Computed values

formula  space group  functional  DOS(E_F) [per eV per atom]
BaRhSi₃  I4mm  r2SCAN  0.35
La₂Rh₂PtSi₃  Amm2  r2SCAN  0.42
ScZrIn₂  Pmmm  r2SCAN  0.51
WMnRuAl  F-43m  r2SCAN  0.14
La₂Au₇Zn₁₂  P3̄  r2SCAN  0.40
Sc₃ZrCu₂  P4/mmm  r2SCAN  0.78
Y₆Al₂Bi  Immm  r2SCAN  0.67
Ta₄WMn  P4/mmm  r2SCAN  0.66
CaPd₄CuGa₂  R3̄m  r2SCAN  0.45
Sc8MgAg2  C2/m  r2SCAN  1.10
Ca₃Mg₇Ir₄  C2/m  r2SCAN  0.28
Pt3Ga2Sn  P21/m  r2SCAN  0.27